First-principles data

Fe₆CoPt₂Ni intermetallic (space group P4mm), (110) face, 7.7-Å-thick slab by HSE06 -> electron work function 4.66 eV
La₃Cu intermetallic (space group P4/mmm), (110) face, 10.3-Å-thick slab by HSE06 -> electron work function 2.74 eV
BaIrP (barium iridium phosphide) (space group Cmce), (001) face, 11.5-Å-thick slab by HSE06 -> electron work function 3.89 eV
Hf₅Zn intermetallic (space group Cmmm), (010) face, 12.9-Å-thick slab by HSE06 -> electron work function 3.60 eV
Ti₅WRu₆ intermetallic (space group Immm), (001) face, 12.9-Å-thick slab by LDA -> electron work function 4.36 eV
WSnS2Se2, sheet by BEEF-vdW (remark: doubtful) -> electron work function 5.96 eV
D1a Ni₄W(101) surface, 9.0-Å-thick slab by r2SCAN -> electron work function 4.76 eV
Ti₄Ru intermetallic (space group R3̄m), (101̄0) face, 6.4-Å-thick slab by HSE06 -> electron work function 3.42 eV
VWGe₄ (vanadium tungsten germanide) (space group C2/m), (110) face, 6.1-Å-thick slab by LDA -> electron work function 4.91 eV
ZrNi₂Sn intermetallic (space group P6₃/mmc), (112̄0) face, 10.6-Å-thick slab by PBEsol -> electron work function 4.47 eV
Ca2PtAu (space group P4/mmm), (110) surface, 7.4 Å film by PBEsol -> electron work function 3.19 eV
CuO (copper oxide) (space group I4/m), (100) face, 10.3-Å-thick slab by WC -> electron work function 5.01 eV [observed: CuO (C2/c): work function = 5.34 eV (photoelectric threshold of semiconductor, surface possibly not fully clean)]
La₅Pt₂ intermetallic (space group C2/c), (001) face, 10.8-Å-thick slab by WC -> electron work function 2.22 eV
AuSb2S2 (space group P21/m), sheet, 1 layer by r2SCAN+rVV10 -> electron work function 5.50 eV
CoNi intermetallic (space group P6̄m2), (112̄0) face, 4.9-Å-thick slab by BEEF-vdW -> electron work function 4.64 eV
TaFeGe (tantalum iron germanide) (space group P6̄2m), (101̄0) face, 16.1-Å-thick slab by PBEsol -> electron work function 4.25 eV
HfIrAl2 (space group Cmcm), (010) surface, 19.1 Å film by rev-vdW-DF2 -> electron work function 3.80 eV
Nb₃W₃Mo₂ intermetallic (space group Immm), (100) face, 9.0-Å-thick slab by r2SCAN -> electron work function 4.57 eV
ScPd₂Cu intermetallic (space group I4/mmm), (100) face, 10.1-Å-thick slab by PBEsol -> electron work function 3.97 eV
CoSeS (space group P3m1), two-dimensional crystal, 3 monolayers by rVV10 (remark: doubtful) -> electron work function 5.48 eV
Ag2RhCl6 (space group R-3), sheet, 1 layer by HSE06+D3(BJ) -> electron work function 7.61 eV
MoVC₂ (molybdenum vanadium carbide) (space group P3̄m1), (101̄0) face, 12.4-Å-thick slab by HSE06 -> electron work function 4.63 eV
FePd2Cu, (100) film, about 8 Å thick ({110} on the underlying tetragonal axes), with Ni for the outermost Cu by HISS -> electron work function 4.56 eV
Ca₂LaY intermetallic (space group P4mm), (110) face, 10.5-Å-thick slab by HSE06 -> electron work function 2.74 eV